Calculated properties

short-circuited Mo(110)/Pca2_1-Hf<sub>0.5</sub>Zr<sub>0.5</sub>O<sub>2</sub>(001)/Mo(110) heterostructure, film 8 cation planes thick, ordered alloying, bcc Mo at the film's in-plane lattice constant, sharp monodomain, cubic fluorite reference for P, Ti monolayer substituting the top electrode's film-side first plane by LDA on r2SCAN+rVV10 geometries (remark: not checked against measurements) → energy per unit area for upward polarization relative to downward 0.50 J/m²